Computed values

When CHOH(ad) on a Ru(0001) slab preloaded with 1.9 C5H4Et groups per nm² (surface cell area 1.59 nm²) is calculated with r2SCAN+rVV10//rev-vdW-DF2 (remark: the same calculation in rev-vdW-DF2 missed its lab check on clean surfaces; an adsorbed state may be short-lived), the energy of formation from CH₄(g), H₂O(g) and H₂(g) is 1.29 eV.